DFT results

Ba3Sr5S8 (space group Amm2)
functional: LDA
conduction-band effective mass: 0.54 m_e

Ti3Zn2N (space group P4132)
functional: HISS
computed band gap: 0.00 eV

Ag2SrTe2 (space group C2/c, monoclinic), (001) surface, 10.1 Å slab
functional: PBEsol
E_vac − E_VBM: 4.80 eV

PtAu2 (space group P-3m1), (11-20) surface, 5.7 Å film
functional: PBEsol
DOS near E_F (about ±0.2 eV): 0.604 states/eV per atom

BiSc5 (space group Cmmm, orthorhombic), (010) surface, 7.0 Å slab
functional: r2SCAN+SOC
DOS near E_F (about ±0.2 eV): 2.447 states/eV per atom

Pt3YAs (space group I4mm, tetragonal), Au substituting for Pt (Au_Pt) (8-fold site), 1 of 15 replaced
functional: optB88-vdW
remark: doubtful: it includes the strain energy of another functional's geometry
substitutional energy: 0.81 eV

Zn3Cu4 (space group R-3, rhombohedral), Al substituting for Zn (Al_Zn), x_Al = 16.7%
functional: PBEsol
DOS near E_F (about ±0.4 eV): 0.253 states/eV per atom

Mo3B2 (space group P4/mbm, tetragonal)
functional: HISS
DOS near E_F (about ±0.4 eV): 0.361 states/eV per atom

SnReMo2S8 (space group Imm2, orthorhombic), Fe substituting for Mo (Fe_Mo), 1 of 4 replaced
functional: rev-vdW-DF2
DOS near E_F (about ±0.4 eV): 0.276 states/eV per atom

AlNi7 (space group I4/mmm, tetragonal)
functional: r2SCAN+rVV10
remark: doubtful: it includes the strain energy of another functional's geometry
enthalpy of formation: -0.19 eV atom⁻¹

Pd4LaCa3 (space group P4/mmm, tetragonal), Ba substituting for La (Ba_La), 1 of 4 replaced
functional: r2SCAN+SOC
remark: doubtful: it includes the strain energy of another functional's geometry
substitutional energy: 0.86 eV

sodium chromate (space group I-42m, tetragonal)
functional: r2SCAN
computed widest band gap in the vicinity of the Fermi level: 3.325 eV
computed electronic gap between occupied and empty levels: 3.325 eV

Zn2BaCs2S4 (space group C2/m, monoclinic)
functional: HSE06
mean atomic volume: 30.5 Å³ per atom

IrRuSrO6 (space group P312, trigonal), neutral Sr interstitial (Sr_i), supercell of 27 atoms
functional: r2SCAN
remark: doubtful
computed electronic gap between occupied and empty levels: 0.000 eV

erbium orthovanadate (space group I4_1/a, tetragonal), (001) surface, 5.5 Å slab
functional: HISS
magnetization M: 0.50 Bohr magnetons per atom

Sn5GeS6, nanosheet
functional: PBE0@PBE
computed band gap: 2.58 eV

W3NbS5Te3 (space group P3m1, trigonal), As substituting for S (As_S) (site 3 of 5), 1 of 15 replaced
functional: vdW-DF2
substitutional energy: 1.48 eV

ullmannite-type IrSbSe, (001) surface, 12.4 Å slab
functional: HSE12
electron affinity (EA): 4.34 eV

Ga2InAlCu2Ag2Se4Te4 (space group C2, monoclinic)
functional: PBEsol
enthalpy of formation: -0.33 eV atom⁻¹

In4Mg4Ba5 (space group P-1, triclinic), neutral H interstitial (H_i), supercell of 26 atoms
functional: r2SCAN
largest atomic shift in the host crystal: 0.121 Å

Cu2Pd2Ba3 (space group C2/m, monoclinic), (010) surface, 4.4 Å slab
functional: HISS
electron work function: 2.12 eV

Pt2K2RbCsTe4 (space group C2, monoclinic)
functional: r2SCAN
remark: doubtful
conduction-band effective mass: 0.47 m_e

CoCu5Al (space group R3m), (11-20) surface, 3.8 Å film
functional: r2SCAN
near-E_F spin polarization: -19.71 %
max. atomic spin moment m_s: 2.110 μ_B

In2CuCa (space group Cmcm, orthorhombic), (010) surface, 10.6 Å slab
functional: MACE-MPA-0 (machine-learned potential)
surface energy per unit area: 0.62 J m⁻²